{"formula": "amorphous GaSnZnO with metal composition Ga:Sn:Zn = 1:2:4 in atomic ratio", "xc": "DFT-r2SCAN", "remark": "a learned potential made the glass", "mean Sn–O bond length, d(Sn–O) [angstrom]": 2.077, "mean Zn–O bond length, d(Zn–O) [angstrom]": 2.022}